Within HSE06-D3(BJ)//r2SCAN+rVV10, the reaction PH3(g) → PH2* + H* (dissociative adsorption) at the two atoms of one dimer (bare Si and bare Si) on clean Si(001)-2×1, strained by +3.0% in its plane (2.51 nm² cell) (remark: r2SCAN+rVV10 missed its lab check on barriers) is found to have a ΔE‡ (from the adsorbed state) of 0.71 eV, an E$_{TS}$ relative to separated reactants of -0.68 eV and an E$_{a}$,rev of 1.79 eV.